r²SCAN gives Ca3LaIr2 (C2/m) an intensity reflection coefficient at 450 nm of 45 %, an intensity reflection coefficient at 550 nm of 49 %, an intensity reflection coefficient at 633 nm of 51 % and an intensity reflection coefficient at 650 nm of 51 %.